Formula & Space group & System & Method & Result \\
\hline
Ag1 Li1 Mg1 Sn1 & #216 & - & optB88-vdW & density of electronic states g(E) within roughly 0.2 eV on either side of the Fermi level 0.200 states/eV per atom; average Fermi velocity 9.264 10⁵ m/s; Voigt–Reuss–Hill shear modulus 13.41 GPa; Young's modulus (Voigt–Reuss–Hill average) 37.14 GPa; C$_{11}$ 55.31 GPa; C$_{12}$ 53.26 GPa \\
Co2 Pd1 Pt1 & #47 & biaxially strained by +1.5% in the (001) plane & LDA & density of electronic states g(E) within roughly 0.2 eV on either side of the Fermi level 1.246 states/eV per atom; average Fermi velocity 2.983 10⁵ m/s; spin polarization ratio near the Fermi energy -68.41 %; maximum local spin moment 1.801 Bohr magnetons \\
CuTi & Cmcm & - & PBE & density of electronic states g(E) within roughly 0.2 eV on either side of the Fermi level 1.077 states/eV per atom \\
Hf1 Pd1 Te4 & #10 & - & LAK & density of electronic states g(E) within roughly 0.2 eV on either side of the Fermi level 0.390 states/eV per atom \\
Pt2 Se6 Sn1 & #164 & +1% axial strain in the [0001] direction & r2SCAN & density of electronic states g(E) within roughly 0.2 eV on either side of the Fermi level 0.127 states/eV per atom \\
As1 In1 & #225 & at the lattice parameters of InSb & PBE & density of electronic states g(E) within roughly 0.2 eV on either side of the Fermi level 0.747 states/eV per atom; average Fermi velocity 7.271 10⁵ m/s \\
C2 N1 Nb3 Ta3 & #143 & - & LDA & density of electronic states g(E) within roughly 0.2 eV on either side of the Fermi level 0.338 states/eV per atom \\
Co3 Fe2 Ni2 Pt1 & #47 & biaxially strained by -3% in the (001) plane & AM05 & density of electronic states g(E) within roughly 0.2 eV on either side of the Fermi level 0.870 states/eV per atom; spin polarization ratio near the Fermi energy -55.22 %; maximum local spin moment 2.667 Bohr magnetons \\